Simulation summary

Compound	Symmetry	System	Method	Calculated energy gap [eV]	experimental value
SrBrCl	Pnma	-	HSE06	6.14	-
Sr3BN3	P4/mmm	-	HSE06	1.34	-
Cu3Cl4	P-43m	-	r2SCAN	0.00	-
aluminium phosphate (AlPO4)	I-4	-	DD-r²SCANH	10.90	AlPO4 (phase not stated): optical gap 8.1 eV
cadmium disulfate (CdS2O7)	P21/c	-	an optimally tuned hybrid with spin-orbit coupling	8.53	-
TlLuOS	R-3m	-	r²SCAN+rVV10	1.92	-
lithium mercury sulfide (Li2Hg3S4)	P-1	-	r²SCAN+rVV10	2.02	-
Sr2SnI6	P-3m1	-	r²SCAN+rVV10	1.97	-
Cm3NCl6	P-1	-	r²SCAN+rVV10	3.17	-
sodium bismuth hafnium oxide (NaBiHf2O6)	C2/m	-	HSE06	4.31	-
CsPo	P-62m	-	r²SCAN+rVV10	0.23	-
SrPbHgWO6	R3	-	DD-r²SCANH with spin-orbit coupling	3.36	-
lithium tungstate (Li2WO4)	I-42d	start: r²SCAN	GW (G0W0 from r²SCAN)	7.90	Li2WO4 (R-3): optical gap 4.1 eV (direct-transition Tauc fit, Kubelka-Munk Tauc plot)
CoSeBr2	Fdd2	-	r²SCAN+rVV10	0.59	-
lithium copper cobalt fluoride (LiCuCoF6)	Pc	-	r²SCAN+U	0.66	-
LaAg2BiTe4	P2/m	-	HSE06	0.38	-